Simulation summary

We ran PET-OMat-S (machine-learned potential) on Hf2RuN3 (I4/mmm) and found that its G_VRH is 115.8 GPa, its VRH Young's modulus is 300.1 GPa, its C11 is 437.3 GPa, its C12 is 197.8 GPa, its C13 is 121.2 GPa and its C33 is 453.3 GPa.

When AgCrZrTe4 (P2/m) is calculated with SevenNet-l3i5 (machine-learned potential), the G_VRH is 10.90 GPa, the VRH Young's modulus is 29.46 GPa, the νH is 0.351, the polycrystalline longitudinal elastic wave velocity vl is 2.738 km/s, the shear sound speed (polycrystalline) is 1.311 km/s and the θD from elastic constants is 143.7 K.

We ran SevenNet-0 (machine-learned potential) on ZrSi₂C₃ (P3m1) and found that its G_VRH is 56.35 GPa, its VRH Young's modulus is 154.1 GPa, its C11 is 314.0 GPa, its C12 is 134.1 GPa, its C13 is 116.4 GPa and its C33 is 376.8 GPa.

We ran PBE on half-Heusler ScAuSn (F-43m) and found that its G_VRH is 43.72 GPa, its VRH Young's modulus is 112.8 GPa, its C11 is 131.7 GPa, its C12 is 68.54 GPa, its C44 is 54.37 GPa and its νH is 0.290.

When zinc-blende GaAs (F-43m) is calculated with LDA, the G_VRH is 45.93 GPa, the VRH Young's modulus is 114.3 GPa, the C11 is 117.0 GPa, the C12 is 53.25 GPa and the C44 is 58.65 GPa. As measured, it has a shear modulus of 46.6 GPa, a Young's modulus of 120 GPa (zincblende), a C11 of 119 GPa (zincblende, 300 K, recommended value), a C12 of 53.8 GPa (zinc blende, 300 K) and a C44 of 59.44 GPa (β-ZnS type, single crystal, 298 K).

When TaW₂Mo (P2/m) is calculated with EAM (force field), the G_VRH is 122.8 GPa, the VRH Young's modulus is 319.1 GPa, the νH is 0.299, the polycrystalline longitudinal elastic wave velocity vl is 5.107 km/s, the shear sound speed (polycrystalline) is 2.733 km/s and the θD from elastic constants is 358.6 K.

We ran PET-OMAD-S+D3(BJ) (machine-learned potential) on YSc₂AlN₄ (Cccm) and found that its G_VRH is 143.8 GPa, its VRH Young's modulus is 350.3 GPa, its highest phonon frequency at q = 0 for the cell used in the calculation is 713.1 1/cm and its energy relative to the I4/mmm ordering is 21.78 meV per atom.

When MgCd₂Ca₂HgO₆ (Cm) is calculated with SevenNet-l3i5 (machine-learned potential), the G_VRH is 23.58 GPa, the VRH Young's modulus is 65.06 GPa, the νH is 0.380, the polycrystalline longitudinal elastic wave velocity vl is 4.709 km/s, the shear sound speed (polycrystalline) is 2.073 km/s and the θD from elastic constants is 277.8 K.

We ran PET-OMat-S (machine-learned potential) on RuCuAl (Imma) and found that its G_VRH is 57.68 GPa, its VRH Young's modulus is 155.3 GPa, its νH is 0.346, its polycrystalline longitudinal elastic wave velocity vl is 5.734 km/s, its shear sound speed (polycrystalline) is 2.780 km/s and its θD from elastic constants is 384.0 K.

When Ni₂AgInSb (P3m1) is calculated with MACE-MPA-0 (machine-learned potential), the G_VRH is 39.77 GPa, the VRH Young's modulus is 104.1 GPa, the C11 is 146.7 GPa, the C12 is 80.45 GPa, the C13 is 51.02 GPa and the C33 is 158.2 GPa.

We ran PET-OMat-S (machine-learned potential) on W₃VSi₈ (C2/m) and found that its G_VRH is 154.0 GPa and its VRH Young's modulus is 368.9 GPa.

When In4AsSb3 (P-4m2) is calculated with PET-MAD-S 1.6 (machine-learned potential), the G_VRH is 22.41 GPa, the VRH Young's modulus is 57.90 GPa, the C11 is 82.00 GPa, the C12 is 20.84 GPa, the C13 is 36.67 GPa and the C33 is 64.61 GPa.